Simulation summary

transition-state theory on ωB97M-V//r2SCAN+rVV10 gives the reaction O-[C4H12NSi]* + AlMe2(OiPr) → O-AlMe(OiPr)* + [C4H12NSi]Me (AlMe2(OiPr) = isopropoxodimethylaluminium) at a full inhibitor layer of bis(dimethylamino)dimethylsilane (bound by SiMe2(NMe2)2 + H* → SiC4H12N* + C2H7N; 1.8 per nm²), less one molecule per cell, on amorphous Al₂O₃ with 7.2 OH per 100 Å² of surface (1.11 nm² periodic slab, gas held at 10 Pa) (remark: not checked against measurements; from a constrained structure, not a true saddle; one patch of a glass that a learned potential made; other bonds change too; the slab has a lower form; with estimated vibrations) a log10 of the rate constant from the adsorbed state in s⁻¹ at 250 °C of -3.4. transition-state theory on rev-vdW-DF2//r2SCAN+rVV10 predicts that the reaction RuCpEt(CO)2 → Ru(C5H5)Et(CO)* + CO* (RuCpEt(CO)2 = dicarbonyl(cyclopentadienyl)(ethyl)ruthenium) at a full inhibitor layer of aniline (bound by aniline → C6H6N* + ½ H2; 1.9 per nm²), less one molecule per cell, on pristine Ru(0001) (1.57 nm² periodic slab, gas held at 10 Pa) (remark: not checked against measurements; with estimated vibrations) has a log10 of the rate constant from the adsorbed state in s⁻¹ at 250 °C of 11.0. transition-state theory on rev-vdW-DF2//r2SCAN+rVV10 predicts that the reaction Ru(tmm)(CO)3 → Ru(tmm)(CO)2* + CO* (Ru(tmm)(CO)3 = tricarbonyl(trimethylenemethane)ruthenium) at a full inhibitor layer of pyridine (bound by pyridine → C5H4N* + ½ H2; 4.7 per nm²), less one molecule per cell, on bare W(110) (1.48 nm² cell, gas at 10 Pa) (remark: not checked against measurements; from a constrained structure, not a true saddle; with estimated vibrations) has a log10 of the rate constant from the adsorbed state in s⁻¹ at 250 °C of -7.3. transition-state theory on optB88-vdW//r2SCAN+rVV10 predicts that the reaction O-[C6H11]* + Ru(EtCp)2 → O-Ru(EtCp)* + [C6H11]EtCp (Ru(EtCp)2 = bis(ethylcyclopentadienyl)ruthenium) at a full inhibitor layer of 3-hexyne (bound by hexyne + H* → C6H11*; 3.0 per nm²), less one molecule per cell, on hydroxylated m-ZrO₂(-111), bridging OH coverage 4.5 nm⁻² (1.33 nm² periodic slab, gas held at 10 Pa) (remark: not checked against measurements; from a constrained structure, not a true saddle; the reference layer relaxed to a lower form; with estimated vibrations) has a log10 of the rate constant from the adsorbed state in s⁻¹ at 250 °C of -17.2.